DFT results

According to PBEsol, AgInV2O6 [P4/mmm] (at 8 GPa) has a volume of 10.3 Å³/atom. At the PBE level, MgYGaO4 [I4mm, No. 107] shows a formation energy of -2.41 eV/atom. According to PBEsol, cubic K2SnCl6 [Fm-3m] has a formation energy of -1.54 eV/atom. As measured, it has a formation enthalpy of -1482 kJ/mol (cubic). At the WC level, NaScRu2O6 [I-42m, No. 121] shows a theoretical band gap of 0.00 eV. According to RPBE, antiperovskite Sc3SnC has a formation energy of -0.81 eV/atom. At the LDA level, In2SeS [R3m] shows a hole mass (harmonic mean over directions) of 0.129 m_e, a shear modulus (Hill average) of 16.72 GPa, a Young's modulus (Hill average) of 42.73 GPa, an elastic constant C11 of 78.04 GPa and an elastic constant C12 of 26.24 GPa. At the HSE06 level, TiWO5 [I4mm, No. 107] shows a theoretical smallest direct gap of 1.993 eV. At the LDA level, CdGeBi2 [P-4m2, No. 115] shows a volume of 26.5 Å³/atom.